Simulation summary

TiSi2 (titanium disilicide) (space group Fddd), O bound to the Si vacancy, 1 Si and 2 Ti around the oxygen atom | r²SCAN+rVV10 on rescaled r²SCAN geometries (remark: not checked against measurements) | interstitial O–vacancy binding energy without zero-point correction (positive = attractive): 2.03 eV | energy released when the vacancy captures an interstitial O atom (positive if exothermic, with r²SCAN zero-point correction): 2.04 eV
Ni2Al3 (space group P-3m1), O bound to the Ni vacancy, O adjacent to 4 Al | RPBE on rescaled r²SCAN geometries (remark: not checked against measurements) | interstitial O–vacancy binding energy without zero-point correction (positive = attractive): 0.95 eV | energy released when the vacancy captures an interstitial O atom (positive if exothermic, with r²SCAN zero-point correction): 0.96 eV